Relaxed structures from a DFT study of Ta on Ag's site at the 1/2⟨110⟩ edge dislocation in Ag (Fm-3m)

They can include metastable forms and reference structures, such as a clean host or a free molecule. Learned potentials proposed many of the starting structures, and made any amorphous part.

The defect in the dipole's cell (Ag743Ta), relaxed in PBEsol with the first 508 atoms held:
744
Lattice="44.7243 0 0 0.0742 28.0606 2.4825 0 0 9.93" pbc="T T T"
Ag 2.851 1.278 0.74
Ag 17.828 1.309 0.727
Ag 5.831 1.37 0.713
Ag 8.823 1.406 0.7
Ag 11.834 1.407 0.698
Ag 14.84 1.382 0.706
Ag 21.371 8.113 0.733
Ag 44.594 1.149 0.772
Ag 20.813 1.187 0.76
Ag 2.205 8.219 0.763
Ag 18.615 8.267 0.823
Ag 4.942 8.344 0.886
Ag 15.89 8.344 0.969
Ag 7.666 8.354 1.034
Ag 10.408 8.318 1.119
Ag 13.159 8.323 1.093
Ag 7.291 3.689 1.427
Ag 10.323 3.689 1.405
Ag 13.361 3.683 1.412
Ag 16.388 3.652 1.448
Ag 22.384 3.413 1.539
Ag 1.283 3.509 1.516
Ag 19.396 3.549 1.497
Ag 4.277 3.631 1.471
Ag 28.517 10.221 1.529
Ag 31.339 10.193 1.513
Ag 34.165 10.188 1.512
Ag 36.99 10.206 1.524
Ag 39.812 10.262 1.542
Ag 43.03 3.377 1.551
Ag 25.702 10.288 1.553
Ag 22.903 10.407 1.585
Ag 42.62 10.367 1.566
Ag 0.684 10.513 1.605
Ag 20.121 10.562 1.635
Ag 3.462 10.659 1.667
Ag 6.243 10.733 1.748
Ag 17.342 10.686 1.708
Ag 23.053 17.515 1.652
Ag 42.49 17.479 1.653
Ag 0.55 17.631 1.697
Ag 3.353 17.748 1.724
Ag 20.268 17.665 1.696
Ag 6.171 17.817 1.743
Ag 14.646 17.824 1.748
Ag 17.464 17.769 1.726
Ag 9.02 10.729 1.817
Ag 11.79 10.718 1.832
Ag 14.562 10.723 1.789
Ag 8.997 17.844 1.758
Ag 11.822 17.844 1.761
Ag 8.808 5.973 2.09
Ag 11.844 5.965 2.076
Ag 14.892 5.957 2.115
Ag 17.975 5.896 2.209
Ag 5.738 5.956 2.161
Ag 41.464 5.625 2.344
Ag 23.972 5.651 2.331
Ag 44.409 5.737 2.311
Ag 21.005 5.773 2.288
Ag 2.676 5.865 2.253
Ag 32.761 12.556 2.338
Ag 27.154 12.611 2.386
Ag 29.958 12.569 2.353
Ag 35.565 12.558 2.35
Ag 38.371 12.588 2.378
Ag 24.356 12.707 2.422
Ag 41.173 12.672 2.41
Ag 43.964 12.809 2.443
Ag 7.437 27.154 2.445
Ag 10.408 27.176 2.444
Ag 13.383 27.163 2.445
Ag 21.567 12.853 2.458
Ag 2.026 12.96 2.481
Ag 18.78 12.996 2.5
Ag 4.818 13.067 2.527
Ag 1.503 26.981 2.479
Ag 19.326 27.015 2.471
Ag 4.472 27.089 2.455
Ag 16.354 27.112 2.452
Ag 7.614 13.105 2.576
Ag 10.404 13.104 2.605
Ag 13.193 13.098 2.594
Ag 15.985 13.076 2.55
Ag 43.745 19.926 2.555
Ag 21.801 19.961 2.551
Ag 1.839 20.052 2.575
Ag 4.688 20.14 2.578
Ag 18.983 20.08 2.573
Ag 7.549 20.188 2.581
Ag 10.413 20.203 2.584
Ag 13.275 20.193 2.583
Ag 16.134 20.155 2.579
Ag 1.36 1.215 3.238
Ag 4.34 1.331 3.207
Ag 19.32 1.252 3.226
Ag 7.325 1.394 3.187
Ag 10.328 1.41 3.181
Ag 13.339 1.399 3.183
Ag 16.335 1.353 3.197
Ag 31.307 7.837 3.17
Ag 34.17 7.833 3.171
Ag 25.595 7.933 3.179
Ag 28.447 7.867 3.174
Ag 37.033 7.854 3.174
Ag 39.893 7.911 3.177
Ag 22.768 8.042 3.195
Ag 42.737 8.008 3.181
Ag 0.821 8.142 3.21
Ag 25.787 15.014 3.243
Ag 39.749 14.986 3.238
Ag 22.304 1.118 3.26
Ag 19.987 8.192 3.252
Ag 3.578 8.291 3.299
Ag 22.998 15.146 3.287
Ag 42.539 15.107 3.282
Ag 0.601 15.26 3.319
Ag 20.211 15.298 3.324
Ag 17.251 8.322 3.375
Ag 6.304 8.363 3.445
Ag 3.395 15.386 3.351
Ag 17.415 15.407 3.36
Ag 6.198 15.457 3.383
Ag 9.004 15.478 3.409
Ag 11.808 15.476 3.415
Ag 14.612 15.46 3.395
Ag 0.195 22.325 3.434
Ag 3.134 22.431 3.405
Ag 20.63 22.358 3.43
Ag 6.052 22.502 3.391
Ag 8.961 22.537 3.387
Ag 11.866 22.54 3.388
Ag 14.774 22.515 3.392
Ag 17.692 22.455 3.404
Ag 14.527 8.338 3.522
Ag 9.034 8.334 3.572
Ag 11.785 8.315 3.603
Ag 5.781 3.67 3.93
Ag 8.806 3.692 3.894
Ag 11.843 3.686 3.887
Ag 14.876 3.675 3.91
Ag 44.516 3.442 4.017
Ag 20.892 3.481 4.002
Ag 2.778 3.575 3.977
Ag 17.894 3.609 3.955
Ag 27.108 10.249 4.022
Ag 29.928 10.204 4.002
Ag 32.752 10.188 3.993
Ag 35.578 10.193 3.999
Ag 38.402 10.228 4.015
Ag 24.3 10.341 4.05
Ag 41.218 10.309 4.035
Ag 44.016 10.436 4.065
Ag 21.511 10.482 4.09
Ag 2.073 10.59 4.115
Ag 18.733 10.634 4.151
Ag 4.852 10.708 4.189
Ag 15.952 10.715 4.233
Ag 21.663 17.594 4.159
Ag 43.88 17.557 4.16
Ag 1.949 17.695 4.195
Ag 18.868 17.723 4.195
Ag 4.76 17.789 4.216
Ag 7.584 17.835 4.234
Ag 10.41 17.846 4.244
Ag 13.234 17.837 4.239
Ag 16.056 17.802 4.22
Ag 1.575 24.684 4.197
Ag 19.252 24.716 4.192
Ag 4.529 24.784 4.176
Ag 7.472 24.844 4.168
Ag 16.298 24.805 4.175
Ag 10.412 24.866 4.168
Ag 13.353 24.854 4.169
Ag 7.633 10.738 4.27
Ag 10.406 10.721 4.314
Ag 13.175 10.72 4.3
Ag 16.433 5.937 4.64
Ag 7.278 5.972 4.6
Ag 10.327 5.968 4.559
Ag 13.363 5.963 4.571
Ag 19.499 5.839 4.736
Ag 4.199 5.92 4.693
Ag 25.441 5.602 4.827
Ag 40.001 5.581 4.837
Ag 22.495 5.708 4.795
Ag 42.932 5.678 4.812
Ag 1.173 5.801 4.769
Ag 31.359 12.56 4.825
Ag 34.163 12.555 4.823
Ag 36.968 12.568 4.845
Ag 28.556 12.584 4.85
Ag 39.773 12.623 4.877
Ag 25.754 12.651 4.886
Ag 42.57 12.736 4.909
Ag 22.96 12.776 4.922
Ag 0.633 12.886 4.944
Ag 2.988 27.04 4.948
Ag 5.954 27.127 4.931
Ag 14.869 27.143 4.93
Ag 17.839 27.069 4.942
Ag 8.922 27.17 4.926
Ag 11.896 27.174 4.927
Ag 20.174 12.93 4.96
Ag 3.421 13.022 4.986
Ag 17.383 13.045 5.007
Ag 6.216 13.094 5.035
Ag 20.397 20.026 5.048
Ag 44.739 26.916 4.976
Ag 20.815 26.952 4.968
Ag 9.01 13.107 5.078
Ag 11.798 13.101 5.087
Ag 14.588 13.092 5.058
Ag 0.425 19.994 5.052
Ag 3.261 20.101 5.06
Ag 17.561 20.123 5.059
Ag 6.118 20.168 5.062
Ag 8.981 20.199 5.065
Ag 11.844 20.201 5.067
Ag 14.705 20.178 5.064
Ag 44.594 1.149 5.736
Ag 20.813 1.187 5.725
Ag 2.851 1.278 5.705
Ag 17.828 1.309 5.692
Ag 5.831 1.37 5.678
Ag 8.823 1.406 5.665
Ag 11.834 1.407 5.663
Ag 14.84 1.382 5.671
Ag 29.877 7.848 5.654
Ag 32.739 7.832 5.652
Ag 35.602 7.84 5.655
Ag 27.019 7.895 5.659
Ag 38.464 7.878 5.658
Ag 24.177 7.982 5.667
Ag 41.318 7.954 5.66
Ag 21.371 8.113 5.698
Ag 44.147 8.07 5.673
Ag 2.206 8.219 5.728
Ag 41.145 15.039 5.744
Ag 24.391 15.073 5.749
Ag 18.615 8.267 5.788
Ag 21.605 15.224 5.789
Ag 43.932 15.184 5.784
Ag 1.997 15.329 5.818
Ag 4.796 15.429 5.849
Ag 18.814 15.36 5.824
Ag 4.942 8.344 5.851
Ag 15.89 8.344 5.934
Ag 16.013 15.44 5.86
Ag 7.601 15.472 5.88
Ag 10.407 15.479 5.898
Ag 13.21 15.471 5.89
Ag 1.668 22.382 5.9
Ag 19.157 22.411 5.897
Ag 4.594 22.471 5.879
Ag 7.507 22.523 5.871
Ag 10.414 22.542 5.87
Ag 13.32 22.531 5.872
Ag 16.231 22.489 5.879
Ag 7.666 8.354 5.999
Ag 10.408 8.318 6.084
Ag 13.159 8.323 6.058
Ag 4.277 3.631 6.436
Ag 7.291 3.689 6.392
Ag 10.324 3.689 6.37
Ag 13.361 3.683 6.378
Ag 16.388 3.652 6.413
Ag 22.384 3.413 6.504
Ag 43.03 3.377 6.516
Ag 1.283 3.509 6.481
Ag 19.396 3.549 6.462
Ag 28.517 10.221 6.494
Ag 31.34 10.193 6.478
Ag 34.165 10.188 6.477
Ag 36.99 10.206 6.489
Ag 25.702 10.289 6.518
Ag 39.812 10.262 6.507
Ag 42.62 10.367 6.531
Ag 22.903 10.407 6.55
Ag 0.684 10.512 6.57
Ag 20.121 10.562 6.6
Ag 3.462 10.659 6.632
Ag 23.053 17.515 6.617
Ag 42.49 17.479 6.618
Ag 8.942 24.859 6.65
Ag 6.243 10.733 6.713
Ag 17.343 10.687 6.673
Ag 0.55 17.631 6.662
Ag 3.353 17.748 6.689
Ag 20.268 17.665 6.661
Ag 6.171 17.817 6.708
Ag 8.997 17.844 6.723
Ag 11.822 17.844 6.725
Ag 14.646 17.824 6.713
Ag 17.464 17.769 6.691
Ag 0.092 24.622 6.695
Ag 3.054 24.738 6.667
Ag 20.736 24.657 6.689
Ag 6.001 24.819 6.653
Ag 14.825 24.834 6.654
Ag 17.773 24.765 6.664
Ag 11.883 24.864 6.651
Ag 9.02 10.73 6.781
Ag 11.79 10.718 6.797
Ag 14.563 10.723 6.754
Ag 11.843 5.965 7.041
Ag 5.738 5.956 7.126
Ag 8.807 5.973 7.055
Ag 14.893 5.957 7.08
Ag 2.676 5.865 7.218
Ag 17.974 5.896 7.174
Ag 41.464 5.625 7.309
Ag 23.972 5.651 7.296
Ag 44.409 5.737 7.276
Ag 21.005 5.773 7.252
Ag 29.958 12.569 7.318
Ag 32.761 12.556 7.303
Ag 35.565 12.558 7.314
Ag 38.371 12.589 7.343
Ag 27.154 12.611 7.351
Ag 24.356 12.707 7.386
Ag 41.173 12.673 7.375
Ag 43.964 12.809 7.408
Ag 21.567 12.853 7.423
Ag 2.026 12.96 7.446
Ag 1.503 26.981 7.444
Ag 19.326 27.015 7.436
Ag 4.472 27.089 7.42
Ag 16.354 27.112 7.416
Ag 7.437 27.154 7.41
Ag 10.408 27.176 7.409
Ag 13.383 27.163 7.411
Ag 18.78 12.996 7.465
Ag 4.818 13.067 7.492
Ag 7.614 13.105 7.541
Ag 15.985 13.076 7.515
Ag 43.745 19.926 7.52
Ag 21.801 19.961 7.516
Ag 1.839 20.052 7.54
Ag 4.688 20.14 7.543
Ag 18.983 20.08 7.538
Ag 7.549 20.188 7.546
Ag 10.413 20.203 7.549
Ag 13.275 20.193 7.548
Ag 16.134 20.155 7.544
Ag 10.404 13.104 7.57
Ag 13.192 13.098 7.559
Ag 10.327 1.41 8.146
Ag 13.339 1.398 8.148
Ag 31.307 7.837 8.135
Ag 34.17 7.833 8.136
Ag 25.595 7.933 8.144
Ag 28.447 7.867 8.139
Ag 37.033 7.854 8.139
Ag 39.893 7.911 8.141
Ag 42.737 8.008 8.146
Ag 22.304 1.118 8.225
Ag 1.36 1.215 8.203
Ag 4.34 1.331 8.172
Ag 19.32 1.252 8.191
Ag 7.325 1.394 8.152
Ag 16.335 1.353 8.162
Ag 22.768 8.043 8.16
Ag 0.821 8.142 8.175
Ag 19.987 8.192 8.217
Ag 25.787 15.014 8.208
Ag 39.749 14.986 8.203
Ag 42.539 15.107 8.247
Ag 3.578 8.291 8.264
Ag 17.251 8.322 8.34
Ag 22.998 15.146 8.252
Ag 0.601 15.26 8.284
Ag 20.211 15.298 8.289
Ag 3.395 15.386 8.316
Ag 17.414 15.407 8.325
Ag 6.198 15.457 8.348
Ag 6.304 8.363 8.41
Ag 9.004 15.478 8.374
Ag 11.808 15.476 8.38
Ag 14.612 15.46 8.36
Ag 0.196 22.325 8.399
Ag 3.134 22.43 8.37
Ag 20.63 22.358 8.395
Ag 6.052 22.502 8.356
Ag 8.961 22.537 8.352
Ag 11.866 22.54 8.353
Ag 14.774 22.515 8.357
Ag 17.692 22.455 8.369
Ag 9.034 8.333 8.537
Ag 14.527 8.338 8.487
Ag 11.785 8.315 8.568
Ag 2.778 3.575 8.942
Ag 17.894 3.609 8.92
Ag 5.782 3.67 8.895
Ag 8.805 3.692 8.86
Ag 11.843 3.686 8.852
Ag 14.877 3.675 8.874
Ag 44.516 3.442 8.982
Ag 20.893 3.481 8.967
Ag 27.108 10.249 8.987
Ag 29.928 10.204 8.967
Ag 32.752 10.188 8.958
Ag 35.578 10.193 8.964
Ag 38.402 10.228 8.98
Ag 24.3 10.341 9.015
Ag 41.218 10.309 9
Ag 44.016 10.436 9.03
Ag 21.51 10.483 9.055
Ag 2.073 10.59 9.08
Ag 18.732 10.634 9.116
Ag 21.663 17.594 9.123
Ag 43.88 17.557 9.124
Ag 4.529 24.783 9.141
Ag 7.472 24.844 9.133
Ag 16.298 24.805 9.14
Ag 10.413 24.866 9.133
Ag 13.353 24.854 9.134
Ag 4.852 10.708 9.154
Ag 7.633 10.737 9.235
Ag 15.952 10.715 9.198
Ag 1.949 17.695 9.159
Ag 18.868 17.723 9.159
Ag 4.761 17.789 9.18
Ag 7.584 17.835 9.198
Ag 10.41 17.847 9.208
Ag 13.234 17.837 9.203
Ag 16.056 17.802 9.184
Ag 1.575 24.684 9.162
Ag 19.252 24.716 9.157
Ag 10.405 10.721 9.279
Ag 13.175 10.721 9.265
Ag 10.328 5.968 9.524
Ag 13.363 5.963 9.535
Ag 16.434 5.937 9.606
Ag 7.278 5.973 9.566
Ag 1.173 5.801 9.734
Ag 19.5 5.839 9.701
Ag 4.199 5.92 9.658
Ag 25.441 5.602 9.792
Ag 40.001 5.581 9.802
Ag 22.495 5.708 9.76
Ag 42.932 5.678 9.777
Ag 28.556 12.584 9.816
Ag 31.36 12.56 9.79
Ag 34.163 12.555 9.788
Ag 36.968 12.568 9.81
Ag 39.773 12.623 9.842
Ag 25.754 12.651 9.851
Ag 42.57 12.736 9.874
Ag 22.961 12.776 9.887
Ag 0.633 12.886 9.909
Ag 20.174 12.93 9.925
Ag 44.739 26.916 9.94
Ag 2.988 27.04 9.912
Ag 20.815 26.952 9.932
Ag 5.954 27.127 9.895
Ag 14.869 27.143 9.894
Ag 17.839 27.069 9.906
Ag 8.921 27.17 9.89
Ag 11.896 27.174 9.892
Ag 3.421 13.022 9.951
Ag 17.383 13.045 9.972
Ag 6.216 13.094 10
Ag 9.01 13.106 10.043
Ag 14.588 13.092 10.023
Ag 0.425 19.994 10.016
Ag 20.397 20.026 10.012
Ag 3.261 20.101 10.024
Ag 17.561 20.123 10.023
Ag 6.118 20.168 10.026
Ag 8.981 20.199 10.029
Ag 11.844 20.201 10.031
Ag 14.705 20.178 10.028
Ag 11.798 13.101 10.052
Ag 29.877 7.848 10.619
Ag 32.739 7.832 10.617
Ag 35.602 7.84 10.62
Ag 27.019 7.895 10.624
Ag 38.464 7.878 10.623
Ag 24.177 7.982 10.632
Ag 41.318 7.954 10.625
Ag 44.147 8.07 10.638
Ag 41.145 15.039 10.708
Ag 24.391 15.073 10.713
Ag 43.932 15.184 10.748
Ag 21.605 15.224 10.753
Ag 1.997 15.329 10.782
Ag 4.796 15.429 10.813
Ag 16.014 15.439 10.824
Ag 18.814 15.36 10.788
Ag 7.601 15.472 10.844
Ag 4.595 22.471 10.843
Ag 7.507 22.523 10.835
Ag 10.414 22.542 10.834
Ag 13.32 22.531 10.836
Ag 16.231 22.489 10.843
Ag 10.406 15.479 10.862
Ag 13.21 15.471 10.854
Ag 1.668 22.382 10.864
Ag 19.158 22.411 10.861
Ag 3.054 24.739 11.631
Ag 6.002 24.819 11.617
Ag 14.825 24.834 11.618
Ag 17.773 24.765 11.628
Ag 8.943 24.859 11.614
Ag 11.883 24.864 11.615
Ag 0.092 24.622 11.659
Ag 20.736 24.657 11.653
Ag 26.77 0.943 0.817
Ag 29.734 0.889 0.831
Ag 32.713 0.867 0.832
Ag 35.691 0.879 0.834
Ag 38.65 0.921 0.822
Ag 41.617 1.018 0.801
Ag 23.796 1.051 0.793
Ag 28.299 3.222 1.584
Ag 31.248 3.175 1.588
Ag 34.188 3.17 1.589
Ag 37.134 3.209 1.588
Ag 25.353 3.293 1.568
Ag 40.073 3.268 1.575
Ag 39.712 17.347 1.583
Ag 25.832 17.375 1.584
Ag 32.774 19.714 2.143
Ag 30.026 19.695 2.201
Ag 35.522 19.684 2.2
Ag 27.302 19.702 2.34
Ag 38.246 19.68 2.339
Ag 29.82 5.511 2.363
Ag 32.726 5.496 2.364
Ag 35.63 5.503 2.366
Ag 38.545 5.549 2.364
Ag 26.902 5.565 2.356
Ag 24.571 19.807 2.479
Ag 40.977 19.774 2.48
Ag 40.266 26.724 2.54
Ag 25.294 26.753 2.535
Ag 43.249 26.848 2.508
Ag 22.306 26.884 2.5
Ag 31.29 26.633 2.58
Ag 34.276 26.627 2.582
Ag 37.279 26.646 2.566
Ag 28.284 26.663 2.563
Ag 28.583 14.949 3.19
Ag 31.374 14.934 3.153
Ag 34.161 14.929 3.152
Ag 36.954 14.933 3.186
Ag 28.254 0.906 3.305
Ag 31.223 0.868 3.316
Ag 34.202 0.864 3.317
Ag 37.168 0.89 3.309
Ag 25.283 0.992 3.291
Ag 40.133 0.965 3.297
Ag 43.105 1.082 3.269
Ag 23.615 22.231 3.481
Ag 41.935 22.197 3.486
Ag 26.666 22.118 3.57
Ag 32.777 22.075 3.648
Ag 38.886 22.093 3.573
Ag 29.736 22.066 3.654
Ag 35.818 22.053 3.655
Ag 30.001 17.31 3.949
Ag 32.772 17.316 3.918
Ag 35.543 17.299 3.948
Ag 23.871 3.35 4.037
Ag 41.55 3.32 4.047
Ag 27.222 17.333 4.024
Ag 38.321 17.31 4.022
Ag 26.831 3.247 4.06
Ag 29.774 3.194 4.069
Ag 32.718 3.175 4.067
Ag 35.66 3.185 4.072
Ag 38.599 3.228 4.066
Ag 24.442 17.438 4.103
Ag 41.102 17.404 4.103
Ag 22.227 24.59 4.223
Ag 43.326 24.554 4.229
Ag 34.279 24.346 4.337
Ag 28.234 24.37 4.307
Ag 31.281 24.352 4.337
Ag 37.323 24.351 4.31
Ag 40.334 24.426 4.276
Ag 25.221 24.456 4.271
Ag 31.398 19.712 4.643
Ag 34.149 19.707 4.642
Ag 28.661 19.691 4.748
Ag 36.887 19.674 4.747
Ag 28.362 5.535 4.843
Ag 31.274 5.498 4.849
Ag 37.087 5.522 4.848
Ag 34.179 5.494 4.851
Ag 25.937 19.739 4.898
Ag 39.61 19.711 4.898
Ag 23.192 19.885 5.006
Ag 42.355 19.85 5.009
Ag 26.786 26.702 5.034
Ag 38.776 26.679 5.039
Ag 23.799 26.817 5
Ag 41.758 26.783 5.006
Ag 29.778 26.642 5.054
Ag 32.783 26.635 5.071
Ag 35.786 26.63 5.057
Ag 32.768 14.932 5.628
Ag 35.557 14.926 5.648
Ag 29.979 14.937 5.651
Ag 27.185 14.974 5.699
Ag 38.351 14.952 5.695
Ag 26.771 0.942 5.783
Ag 29.739 0.884 5.794
Ag 32.713 0.861 5.791
Ag 35.685 0.873 5.796
Ag 38.649 0.92 5.788
Ag 41.619 1.019 5.766
Ag 23.795 1.052 5.758
Ag 22.114 22.297 5.934
Ag 43.436 22.262 5.939
Ag 40.423 22.137 6.008
Ag 25.127 22.168 6.004
Ag 28.209 22.086 6.1
Ag 31.267 22.073 6.145
Ag 34.288 22.067 6.146
Ag 37.342 22.068 6.102
Ag 31.386 17.31 6.41
Ag 34.157 17.304 6.409
Ag 28.304 3.217 6.548
Ag 25.353 3.294 6.532
Ag 40.073 3.269 6.54
Ag 28.613 17.316 6.466
Ag 36.93 17.3 6.464
Ag 39.712 17.346 6.547
Ag 25.832 17.374 6.548
Ag 31.249 3.173 6.551
Ag 34.187 3.169 6.553
Ag 37.129 3.202 6.552
Ag 23.721 24.521 6.728
Ag 41.833 24.487 6.733
Ag 32.78 24.348 6.836
Ag 35.816 24.343 6.821
Ag 26.73 24.402 6.775
Ag 29.743 24.355 6.819
Ag 38.827 24.378 6.778
Ag 32.774 19.721 7.102
Ag 30.028 19.708 7.164
Ag 35.52 19.698 7.163
Ag 29.821 5.509 7.329
Ag 32.726 5.493 7.331
Ag 35.63 5.501 7.332
Ag 38.543 5.546 7.327
Ag 26.904 5.562 7.319
Ag 27.299 19.699 7.307
Ag 38.248 19.677 7.306
Ag 24.57 19.806 7.443
Ag 40.978 19.774 7.445
Ag 31.278 26.63 7.548
Ag 34.287 26.624 7.549
Ag 37.283 26.647 7.53
Ag 28.281 26.665 7.527
Ag 40.268 26.725 7.506
Ag 25.292 26.753 7.5
Ag 43.249 26.848 7.474
Ag 22.307 26.884 7.466
Ag 31.374 14.93 8.119
Ag 34.162 14.925 8.118
Ag 43.106 1.081 8.235
Ag 28.582 14.948 8.155
Ag 36.955 14.931 8.151
Ag 28.253 0.908 8.274
Ag 31.227 0.865 8.276
Ag 34.199 0.86 8.278
Ag 37.169 0.892 8.277
Ag 25.282 0.993 8.253
Ag 40.135 0.966 8.259
Ag 23.612 22.23 8.447
Ag 26.664 22.117 8.534
Ag 38.887 22.092 8.538
Ag 41.939 22.196 8.452
Ag 29.744 22.077 8.614
Ag 32.777 22.057 8.637
Ag 35.81 22.065 8.616
Ag 29.999 17.308 8.911
Ag 32.772 17.314 8.879
Ag 35.544 17.297 8.91
Ag 26.829 3.25 9.024
Ag 29.778 3.189 9.034
Ag 32.718 3.172 9.034
Ag 35.656 3.179 9.037
Ag 38.601 3.231 9.03
Ag 23.871 3.349 9.002
Ag 41.55 3.32 9.012
Ag 27.222 17.334 8.99
Ag 38.321 17.311 8.988
Ag 24.442 17.437 9.068
Ag 41.102 17.403 9.068
Ag 40.333 24.426 9.235
Ag 25.222 24.455 9.23
Ag 22.226 24.59 9.188
Ag 43.327 24.555 9.195
Ag 31.281 24.347 9.326
Ag 34.279 24.341 9.326
Ag 28.233 24.369 9.291
Ag 37.326 24.351 9.294
Ag 31.398 19.704 9.603
Ag 34.15 19.7 9.602
Ag 28.664 19.696 9.713
Ag 36.884 19.68 9.712
Ag 28.364 5.532 9.807
Ag 31.273 5.498 9.814
Ag 34.179 5.494 9.815
Ag 37.085 5.519 9.812
Ag 25.937 19.738 9.863
Ag 39.611 19.709 9.863
Ag 23.193 19.886 9.971
Ag 42.355 19.851 9.974
Ag 29.77 26.647 10.016
Ag 32.784 26.618 10.045
Ag 35.795 26.635 10.018
Ag 26.787 26.702 9.999
Ag 38.774 26.679 10.003
Ag 23.801 26.815 9.966
Ag 41.756 26.782 9.973
Ag 29.979 14.939 10.615
Ag 32.768 14.931 10.593
Ag 35.557 14.928 10.613
Ag 38.353 14.948 10.659
Ag 27.183 14.97 10.664
Ag 22.114 22.297 10.9
Ag 43.436 22.262 10.905
Ag 40.422 22.137 10.972
Ag 25.129 22.167 10.968
Ag 28.212 22.092 11.067
Ag 31.268 22.067 11.112
Ag 34.287 22.061 11.114
Ag 37.34 22.073 11.069
Ag 28.611 17.31 11.43
Ag 31.387 17.313 11.373
Ag 34.156 17.307 11.372
Ag 36.933 17.293 11.428
Ag 26.722 24.404 11.742
Ag 38.834 24.379 11.746
Ag 23.721 24.521 11.691
Ag 41.833 24.487 11.697
Ta 32.78 24.344 11.798
Ag 35.769 24.344 11.787
Ag 29.79 24.357 11.786
